DFT results

orthorhombic MnCo10Ni (Pmm2, no. 25) | MEAM (force field) | mean atomic volume 11.1 Å³ per atom
cubic ZrFe4Au (F-43m, no. 216), Mn replacing Fe, 1 in 16 | PBEsol+DMFT | largest paramagnetic-state d-shell local moment at long times 2.943 Bohr magnetons | highest instantaneous on-site magnetic moment of the d electrons 3.270 Bohr magnetons
trigonal Mg3Cd2HgTe6 (P3m1, no. 156), neutral Hg-site vacancy, 48-atom cell | DFT (r2SCAN) | computed width of the largest electronic gap close to E_F 1.300 eV | computed energy gap between occupied and unoccupied states 0.000 eV
orthorhombic RhCu2Al4 (Cmmm, no. 65) | vdW-DF | density of states N(E) averaged over approximately E_F ± 0.4 eV 0.233 states/eV per atom
trigonal Cs2LiIrBr6 (P-3m1, no. 164), Cl replacing Br, 1 in 18 | hybrid DFT (HSE06) | length of lattice vector a 7.649 Å | cell parameter along the c axis 6.510 Å | average bond length at the dopant site (2 nearest neighbors) 2.436 Å | volume change per atom -0.698 %
Li2TiN2 (P-3m1) | hybrid DFT (HSE06) | mean atomic volume 8.6 Å³ per atom
copper niobate (CuNb2O6), (100) slab, about 11 Å thick (on the ordered crystal's own axes) | N12 (remark: not the ground state) | largest single-site spin moment (m_max) 0.553 Bohr magnetons
NiCu2Al2, (0001) film, about 10 Å thick (on the ordered crystal's own axes) | DFT-LDA | work function Φ 4.39 eV
(001)-oriented monoclinic Pb2SeO4F2 surface (C2/c, no. 15), 8.3 Å film | TM | computed minimum direct band gap 4.002 eV
cubic Ba2TiSnO6 (Fm-3m, no. 225), S replacing O, 1 in 24 | hybrid DFT (HSE06) | computed width of the largest electronic gap close to E_F 3.650 eV | computed energy gap between occupied and unoccupied states 3.650 eV
tetragonal SrCaMg8Ge6 (I4/mmm, no. 139) | rVV10 | computed band gap 0.00 eV
orthorhombic SrPd2Bi (Pna21, no. 33) | MS1 | computed band gap 0.00 eV
K2NaGaI4 (P2/m) | DFT (r2SCAN) | formation energy -1.40 eV/atom
(110)-oriented tetragonal FrInO2 surface (I-42d, no. 122), 6.7 Å film | MS-PBEl (remark: doubtful: it includes the strain energy of another functional's geometry) | specific surface energy 0.54 J/m^2
monoclinic Co2Ni2Si3Ge5 (Cm, no. 8), neutral Ge on the Si site (site 2 of 3), 36-atom cell | DFT (PBEsol) | density of states N(E) averaged over approximately E_F ± 0.4 eV 0.292 states/eV per atom
tetragonal BaGaAl (P4/nmm, no. 129) | MACE-MPA-0 (machine-learned potential) | elastic stiffness coefficient c44 18.05 GPa | Poisson's ratio (Voigt–Reuss–Hill average) 0.204 | v_L (polycrystal) 3.332 km s⁻¹ | transverse elastic wave velocity in the polycrystal 2.031 km s⁻¹ | Debye temperature derived from elastic moduli 218.4 K